Simulation summary

1. rock-salt HfN in Fm-3m: GGA-PBEsol (remark: without LO-TO splitting) maximum zone-center phonon frequency (no LO-TO splitting) 512 cm-1
2. B5As2P3 in R3m: r2SCAN meta-GGA (remark: without LO-TO splitting) maximum zone-center phonon frequency (no LO-TO splitting) 804 cm-1
3. VGaO2 in R-3m: HSE06 hybrid DFT (remark: doubtful: the cells may be in different spin or electronic states, so their differences needn't come from the stated change; without LO-TO splitting) maximum zone-center phonon frequency (no LO-TO splitting) 596 cm-1
4. K2RhO2F in P-3m1: HSE06 hybrid DFT (remark: without LO-TO splitting) maximum zone-center phonon frequency (no LO-TO splitting) 536 cm-1
5. IBr3 in P-1: rVV10 (remark: without LO-TO splitting) maximum zone-center phonon frequency (no LO-TO splitting) 202 cm-1
6. CaLuS2 in P6_3/mmc: GGA-PBEsol (remark: without LO-TO splitting) maximum zone-center phonon frequency (no LO-TO splitting) 307 cm-1
7. Ba2LaSbO6 in C2/m: MACE-MPA-0 (machine-learned potential) (remark: without LO-TO splitting) maximum zone-center phonon frequency (no LO-TO splitting) 682 cm-1
8. BaMgAuAg in R3m: GGA-PBEsol (remark: without LO-TO splitting) maximum zone-center phonon frequency (no LO-TO splitting) 250 cm-1